| Formula | Space group | Case | Method | Remark | Result |
|---|---|---|---|---|---|
| gaseous ZnMe(OEt) | - | name: ethoxo(methyl)zinc | ωB97X-D3(BJ) | - | center–ligand internuclear distance R(Zn–C) 1.925 angstrom; Zn–O distance 1.779 angstrom; θ_C-Zn-O 176 deg |
| single Zr atom on freestanding pristine monolayer 1T-TiS2 | - | as adsorbed, periodic sheet model with 48 atoms | r2SCAN+rVV10 | - | work function on the side with the atom 4.68 eV |
| charge-compensated Lu-doped tetragonal ZrO2 (P42/nmc) with Lu on 6.25% of cation sites and vacancies on 1.56% of O sites | - | σ = 0, single SQS configuration, Zr30Lu2O63 | GGA-PBEsol | not checked against measurements | min(apc, bpc, cpc) 5.079 angstrom; intermediate pseudo-cubic cell parameter 5.083 angstrom; longest pseudocubic axis 5.156 angstrom |
| self-trapped hole center in the peroxide configuration (q = +2) in amorphous In-Ga-Zn oxide (1:4:1 cation ratio) | - | on atoms within a few Å of an O site at the top of the valence band, originally bonded to Ga at 1.84 Å, Zn at 2.04 Å, Ga at 2.18 Å, In at 2.27 Å, Fermi level at the conduction band minimum, against the perfect film | DD-PBE0 | a learned potential made the glass; not checked against measurements, and a related check on crystals missed; one site in one model; includes a lasting rearrangement of the glass | formation energy in charge state +2 4.65 eV |
| gas-phase dissociation TeCl(SMe) → TeCl + SMe | - | - | PBE0-D3(BJ)//ωB97X-D3(BJ) | not checked against measurements | bond dissociation energy (BDE) at 0 K 2.25 eV |
| BH3* dissociation to BH2* + H* on B/Mo(110) with 23.2 B atoms/nm² | - | surface cell area 1.12 nm² | r2SCAN+rVV10//rev-vdW-DF2 | not checked against measurements; an adsorbed state may be short-lived | reaction energy for separately adsorbed reactants and products -0.36 eV |
| CoSi | #198 | freestanding 0.66 nm (100) film, projected on atom-centered spheres, at 300 K, transport along the better-conducting in-plane <100> axis, 12 atomic layers thick, two Co/Si surfaces each cut 0.87 Å above the adjacent Co/Si layer | r²SCAN | magnetic here, unlike the bulk, perhaps spuriously; functionals differ widely on its moments | G_layer/G_total (ballistic, layer 7 from the top, Si) 1.1 %; G_layer/G_total (ballistic, layer 8 from the top, Co) 10.8 %; G_layer/G_total (ballistic, layer 9 from the top, Co) 18.6 %; G_layer/G_total (ballistic, layer 10 from the top, Si) 3.2 %; G_layer/G_total (ballistic, layer 11 from the top, Si) 2.0 %; G_layer/G_total (ballistic, layer 12 from the top, Co) 15.6 % |
| 2H-MoSe2 | P63/mmc | Al on Mo's site | HSE | - | closest aluminum–selenium distance, charge state 0 2.52 angstrom; off-centre displacement of the Al atom at charge 0 0.04 angstrom; closest aluminum–selenium distance, charge state -1 2.52 angstrom; off-centre displacement of the Al atom at charge -1 0.04 angstrom; closest aluminum–selenium distance, charge state -2 2.49 angstrom; off-centre displacement of the Al atom at charge -2 0.05 angstrom |
| Ca7Ni4Sn13 | #83 | r2SCAN-optimized geometry | r2SCAN with spin–orbit coupling + Boltzmann transport with a constant mean free path | the same calculation in r2SCAN missed its lab check; so anisotropic that a polycrystal's value can lie far from the mean | apparent carrier density 1/(e·abs(⟨RH⟩)) at 295 K 0.513 ×10²² cm⁻³; Hall mobility per nm of mean free path at 295 K 4.00 cm²/(V s) |
| GeSi3 | #115 | chromium interstitial defect, atomically ordered alloy | HSE | - | closest chromium–silicon distance, charge state +1 2.49 angstrom; closest chromium–silicon distance, charge state 0 2.48 angstrom |
| amorphous HfO2 on amorphous InGaZn4O7 | - | added F atom (bonded to 1 Ga at 1.91 Å and 1 Hf at 2.12 Å with an angle of 145°; 0.3 Å into the amorphous InGaZn4O7 from the interface) at an O vacancy with added F (charge +1; 0.3 Å into the amorphous InGaZn4O7 from the interface) in a stack | r2SCAN ΔSCF on HSE06 geometries | atoms' shifts narrowly missed their lab check; one small model of the interface | F 1s BE vs. amorphous InGaZn4O7 VBM (calibrated to one measured line) 684.31 eV |
| adsorbate-free Cu(111) against model SiOCH (methylated a-SiO2, 2.8 Si-bound CH3 and 1.4 OH per square nanometre) | - | initial uptake of HfCl4 after the inhibitor pyridine (100 Pa; a layer with a one-molecule gap in each cell wherever it stays), p_precursor = 10 Pa | transition-state theory on r2SCAN+rVV10 (no better than guessing on published processes) | this method missed its lab check on sticking probabilities; first steps on ideal surfaces, not a film's selectivity; one patch of a glass that a learned potential made; the limits are for a further step that takes 1 s or no time; the slab may have a lower form; this approach missed its lab check on selectivity; uptake on Cu(111) is rough | lower bound on log10 of the ratio of uptake rates, Cu(111) to SiOCH, at 150 °C -7.2; lower bound on log10 of the ratio of uptake rates, Cu(111) to SiOCH, at 250 °C -8.1; lower bound on log10 of the ratio of uptake rates, Cu(111) to SiOCH, at 350 °C -5.4; upper estimate of log10 of the uptake rate on Cu(111) relative to SiOCH at 150 °C 0.7; upper estimate of log10 of the uptake rate on Cu(111) relative to SiOCH at 250 °C 1.4; upper estimate of log10 of the uptake rate on Cu(111) relative to SiOCH at 350 °C 1.8 |
| gas-phase dissociative ionization e⁻ + Mg(OH)(OiPr) → Mg(OiPr) + OH⁺ + 2 e⁻ | - | - | CCSD(T)//ωB97X-D3(BJ) | not checked against measurements | minimum energy thermochemically required for the reaction at 0 K 17.63 eV |
| atomic O on O-precovered Rh(111) (7.6 O/nm²) | - | surface cell area 1.57 nm² | rev-vdW-DF2 | this method missed its lab check on clean surfaces; the search may have missed a lower arrangement of the layer; the clean surface's cell may differ in width | ΔΔE_ads vs. clean surface (positive = weaker binding) 0.85 eV |
| gaseous Sb(CF3) | - | name: (trifluoromethyl)antimony | binary-encounter-Bethe (BEB) theory on Hartree-Fock orbitals with an ωB97M-V threshold | not checked against measurements | electron collisional ionisation rate coefficient in a Maxwellian plasma with kT_e = 2 eV 4e-16 m³/s; electron collisional ionisation rate coefficient in a Maxwellian plasma with kT_e = 3 eV 2.5e-15 m³/s; electron collisional ionisation rate coefficient in a Maxwellian plasma with kT_e = 5 eV 1.3e-14 m³/s; electron collisional ionisation rate coefficient in a Maxwellian plasma with kT_e = 10 eV 5.8e-14 m³/s |
| Mo substituting for Rh at the Σ3 (112)[1-10] symmetric tilt grain boundary in RhAl with the CsCl structure | - | optimal segregation site, A = 0.87 nm² per solute atom | r²SCAN | - | distance from the Mo solute to the nearest Al atom 2.56 angstrom; distance from the Mo solute to the nearest Rh atom 2.99 angstrom; Bader charge of solute Mo -1.91 e; Hirshfeld magnetic moment of the molybdenum solute 0.00 Bohr magnetons; Mo solute Voronoi volume 14.3 Å^3 |